First-principles data

[DFT-PBEsol] Ti4GaSn (P-6m2), germanium substituting for gallium (GeGa), sublattice concentration 1/6: ΔE_sub = -0.50 eV
[HISS+SOC] HfTiSSe3 (Pm), isolated sheet, 3-layer (remark: doubtful: this k-mesh is coarse for a metal): E_vac − E_CBM = 5.30 eV
[rVV10] Hf2VS3Se3 (P1), neutral antisite sulfur on the hafnium sublattice (S_Hf) (next to 4 S and 2 Se), supercell size: 36 atoms: mean radial shift ⟨Δr⟩ of the defect's first neighbours (negative if inward) = 0.001 Å, maximum atomic displacement in the host lattice = 0.295 Å
[WC] KTlCu2Cl4 (100) surface (I222), 11.0 Å slab (remark: doubtful: it includes the strain energy of another functional's geometry): surface formation energy = 0.18 J/m^2